Computed values

* TlTi6O4N4 (Pmmn): r2SCAN meta-GGA magnetization M 0.00 μ_B/atom
* CsRb3MgBr6 (R-3c): r2SCAN+rVV10 magnetization M 0.00 μ_B/atom
* NiBe3 (#71): r2SCAN meta-GGA magnetization M 0.00 μ_B/atom
* KPt (#221): r2SCAN meta-GGA magnetization M 0.00 μ_B/atom